Computed values

Compound  Symmetry  Case  Functional  Result
V2CN  P3m1  cell parameters taken from Ta2CN  PBEsol+DMFT  largest local d moment surviving at long times in the paramagnet 1.275 μB; largest instantaneous d-electron local moment 2.095 μB; quasiparticle mass enhancement 1/Z 2.315
MnFe2Si  Fm-3m  -0.75% uniaxial strain along [001]  PBEsol+DMFT  largest local d moment surviving at long times in the paramagnet 2.651 μB; largest instantaneous d-electron local moment 3.001 μB
K2NaTiOF5  I4mm  -  PBEsol+DMFT  largest local d moment surviving at long times in the paramagnet 0.030 μB; largest instantaneous d-electron local moment 1.107 μB
In2CuO4  I4/mmm  -  PBEsol+DMFT  largest local d moment surviving at long times in the paramagnet 0.469 μB; largest instantaneous d-electron local moment 0.891 μB; quasiparticle mass enhancement 1/Z 3.720
Al4PtNi  P2/m  -  PBEsol+DMFT  largest local d moment surviving at long times in the paramagnet 0.065 μB; largest instantaneous d-electron local moment 0.953 μB; quasiparticle mass enhancement 1/Z 1.086
Fe7Al2  P-3m1  -  PBEsol+DMFT  largest local d moment surviving at long times in the paramagnet 2.215 μB; largest instantaneous d-electron local moment 2.537 μB
ZrTaNb2N4  Pmm2  -  PBEsol+DMFT  largest local d moment surviving at long times in the paramagnet 0.097 μB; largest instantaneous d-electron local moment 1.580 μB; quasiparticle mass enhancement 1/Z 1.055
NbGa3  I4/mmm  -  PBEsol+DMFT  largest local d moment surviving at long times in the paramagnet 0.061 μB; largest instantaneous d-electron local moment 1.713 μB; quasiparticle mass enhancement 1/Z 1.085
RhPtZnSn  Pmmm  -  PBEsol+DMFT  largest local d moment surviving at long times in the paramagnet 0.046 μB; largest instantaneous d-electron local moment 1.103 μB; quasiparticle mass enhancement 1/Z 1.050
BaRhCoP2  I-4m2  -  PBEsol+DMFT  largest local d moment surviving at long times in the paramagnet 0.296 μB; largest instantaneous d-electron local moment 1.431 μB; quasiparticle mass enhancement 1/Z 1.276
Heusler MnCo2Si  -  +4.5% equibiaxial strain in (110)  PBEsol+DMFT  largest local d moment surviving at long times in the paramagnet 3.394 μB; largest instantaneous d-electron local moment 3.578 μB
Ti4Co2AlGa5  I4mm  -  PBEsol+DMFT  largest local d moment surviving at long times in the paramagnet 0.307 μB; largest instantaneous d-electron local moment 1.647 μB; quasiparticle mass enhancement 1/Z 1.453
Ta3MoN4  P-6m2  -  PBEsol+DMFT  largest local d moment surviving at long times in the paramagnet 0.110 μB; largest instantaneous d-electron local moment 1.663 μB; quasiparticle mass enhancement 1/Z 1.056
Mo3S3SeTe2  Cm  -  PBEsol+DMFT  largest local d moment surviving at long times in the paramagnet 0.031 μB; largest instantaneous d-electron local moment 1.751 μB
SrNiSeO6  P312  P = 6 GPa  PBEsol+DMFT  largest local d moment surviving at long times in the paramagnet 0.016 μB; largest instantaneous d-electron local moment 1.171 μB
A15 Nb3Ga  -  -  PBEsol+DMFT  largest local d moment surviving at long times in the paramagnet 0.168 μB; largest instantaneous d-electron local moment 1.735 μB; quasiparticle mass enhancement 1/Z 1.136